DFT results

At the rev-vdW-DF2 level, the neutral selenium vacancy (site 2 of 4) in triclinic WMoS2Se2 (space group P1) (24-atom supercell, referenced to the pure elements) (remark: doubtful: it includes the strain energy of another functional's geometry) shows a defect formation energy of 2.82 eV.